[DFT (r2SCAN)] Sc3Fe2RhGe3 (Amm2): Fe–Ge nearest-neighbor distance = 2.49 Å, Rh–Ge nearest-neighbor distance = 2.53 Å, Sc–Ge nearest-neighbor distance = 2.75 Å
[r²SCAN+U] PbNiSe2O6 (Cmc2_1): modulus of elasticity in shear = 27.5 GPa, Young's modulus = 72.7 GPa, Poisson ratio (ν) = 0.32, D_calc = 5.94 g/cm3, hydrostatic bulk modulus = 64.0 GPa, AU = 1.3 [expt.: PbNiSe2O6 (α, orthorhombic): density = 6.337 g/cm³ (single crystal, calculated from X-ray cell)]
[DFT (r2SCAN)] CaIrPt (Imma) (remark: metallic, and in good metals electrons carry most of the heat): K/μ = 2.14, longitudinal sound velocity = 4.55 km/s, sound velocity vT (shear mode) = 2.44 km/s, Debye sound velocity vD = 2.73 km/s, θD = 309 K, minimum phonon thermal conductivity = 0.76 W m-1 K-1
[r²SCAN+rVV10] Bi3SbTe6 (P2_1/m): effective hole mass for density of states calculations = 2.0 m₀, valence band effective density of states Nv at room temperature = 7e+19 cm^-3, energy spacing of the two uppermost valence bands = 0.04 eV
[r²SCAN+rVV10] Re2NaO2Cl6 (Immm): N_5d(EF) of Re in states/(eV·Re atom) = 0.74, N_2p(EF) of O in states/(eV·O atom) = 0.18, N_3p(EF) of Cl in states/(eV·Cl atom) = 0.052
[DFT (r2SCAN)] SnPbMg2K4 (Amm2): 3p orbital population per K atom (occupied states) = 6.0, centroid of the occupied K 3p PDOS (E_VBM = 0) = -15.26 eV, 6s orbital population per Pb atom (occupied states) = 1.8, centroid of the occupied Pb 6s PDOS (E_VBM = 0) = -8.04 eV, 6p orbital population per Pb atom (occupied states) = 4.0, centroid of the occupied Pb 6p PDOS (E_VBM = 0) = -0.89 eV
[DFT (r2SCAN)] Ga8Rh3La3 (Immm): average interband contribution to Im(ε) in the 800–2500 nm range = 34
[DFT (r2SCAN)] Ga6PdCa2 (P-3m1): electronic DOS at the Fermi energy = 0.40 per eV per atom
[DFT (r2SCAN)] SrS2 (I4/mcm): modulus of elasticity in shear = 31.3 GPa, Young's modulus = 78.4 GPa, Poisson ratio (ν) = 0.25, D_calc = 3.49 g/cm3, hydrostatic bulk modulus = 52.5 GPa, AU = 0.91
[DFT (r2SCAN)] Au4HfMg (C2/m): N_5d(EF) of Hf in states/(eV·Hf atom) = 0.66, N_5d(EF) of Au in states/(eV·Au atom) = 0.044
[DFT (r2SCAN)] Ag3MgSc4 (Pmmm): N_3d(EF) of Sc in states/(eV·Sc atom) = 1.08, N_4d(EF) of Ag in states/(eV·Ag atom) = 0.064
[r²SCAN+U] NiCuF5 (Immm): distance to the convex hull = 78 meV atom⁻¹, D_calc = 4.31 g/cm3